Computed values

When neutral Nb on the Ta site (Nb_Ta) (site 4 of 4) in triclinic Ta-Nb compound Ta8Nb5 (P-1) (26-atom host supercell, Ta-rich regime) is calculated with r2SCAN+D3(BJ) (remark: doubtful: it includes the strain energy of another functional's geometry), the formation energy is 0.0 eV.

When a neutral Sr-site vacancy (V_Sr) in cubic strontium magnesium oxide (Sr3MgO) (Pm-3m) (40-atom cell, chemical potentials of the pure elements) is calculated with PBEsol (remark: doubtful), the formation energy is 1.2 eV.

When a neutral Sr vacancy (site 1 of 2) in SrBiO3 (R3) (30-atom cell, from the pure elements) is calculated with MACE-MPA-0 (machine-learned potential), the formation energy is 6.6 eV.

When a neutral Mo-site vacancy (v_Mo) (site 2 of 3) in trigonal Mo3VSeTe7 (P3m1) (36-atom cell, chemical potentials of the pure elements) is calculated with rev-vdW-DF2 (remark: doubtful), the formation energy is 3.4 eV.

We ran r2SCAN on a neutral H interstitial (H_i) in orthorhombic barium manganese sulfide (Ba2MnS3) (Pnma) (48-atom cell, chemical potentials of the pure elements) (remark: not the ground state) and found that its formation energy is 1.7 eV.

When a neutral Mo-site vacancy (V_Mo) (site 2 of 2) in tetragonal Nb-Mo compound Nb5Mo3 (P4/mmm) (32-atom host supercell, Nb-rich regime) is calculated with PBEsol, the formation energy is 2.8 eV.

When a neutral Ni-site vacancy (V_Ni) in monoclinic platinum nickel antimonide (PtNiSb4) (P2/m) (24-atom cell, chemical potentials of the pure elements) is calculated with PBEsol, the formation energy is 1.9 eV.

We ran PBEsol on neutral interstitial Sb (Sb_i) in orthorhombic ordered In0.75Al0.25P0.5Sb0.5 (Fmm2) (32-atom cell, chemical potentials of the pure elements) and found that its formation energy is 2.5 eV.

When a neutral P-site vacancy (V_P) in trigonal Ga3PSb2 (P3m1) (24-atom cell, chemical potentials of the pure elements) is calculated with PET-OMat-S (machine-learned potential), the formation energy is 2.2 eV.

When a neutral Cu-site vacancy (V_Cu) (4-fold site) in orthorhombic calcium lanthanum copper silicide (Ca2LaCu4Si4) (Immm) (33-atom cell, chemical potentials of the pure elements) is calculated with HSE06 (remark: doubtful: it includes the strain energy of another functional's geometry), the formation energy is 1.4 eV.

We ran r2SCAN on a neutral Cu-on-Mg antisite in MgZrRhCu (F-43m) (32-atom cell, from the pure elements) and found that its formation energy is 0.9 eV.

When neutral Mg on the Ag site (Mg_Ag) in monoclinic magnesium silver fluoride (MgAgF4) (P2_1/c) (24-atom cell, chemical potentials of the pure elements) is calculated with r2SCAN (remark: doubtful: it includes the strain energy of another functional's geometry), the formation energy is -7.4 eV.

We ran PET-OMat-S+D3(BJ) (machine-learned potential) on a neutral Br-site vacancy (V_Br) (1-fold site) in tetragonal niobium oxide tribromide (NbOBr3) (P-42_1m) (40-atom cell, chemical potentials of the pure elements) and found that its formation energy is 2.0 eV.

We ran BLYP on neutral Al on the Sn site (Al_Sn) in tetragonal Sc-Al-Sn compound Sc6AlSn (P4/mmm) (32-atom cell, chemical potentials of the pure elements) (remark: doubtful: it includes the strain energy of another functional's geometry) and found that its formation energy is 0.1 eV.

We ran HSE06 on neutral interstitial Ge (Ge_i) in rhombohedral Mn2CrGeS6 (R3) (30-atom cell, chemical potentials of the pure elements) (remark: doubtful: it includes the strain energy of another functional's geometry) and found that its formation energy is 3.0 eV.

When neutral interstitial O (O_i) in trigonal potassium titanium niobium oxide (K3TiNb2O9) (P-3m1) (30-atom cell, chemical potentials of the pure elements) is calculated with PBEsol, the formation energy is 0.8 eV.